With r2SCAN+D3(BJ), we obtain for a nanosheet of trigonal SiH in No. 164 (1L nanosheet) an ionization potential of 5.28 eV.
Calculations on a (11-20) film of B2NP (about 7 Å thick (on the ordered crystal's own axes)) with PBEsol+D3 yield an ionization potential of 4.93 eV.
Calculations on the (112̄0) facet of hexagonal intermetallic Sr₂AgAuBi₂ in No. 187 (t_film = 9.8 Å) with PBE+D3(BJ) yield an ionization potential of 3.82 eV.
With PBE+D3, we obtain for the (110) surface of NaAgO in I4/mmm (13.2 Å film) an ionization potential of 3.81 eV.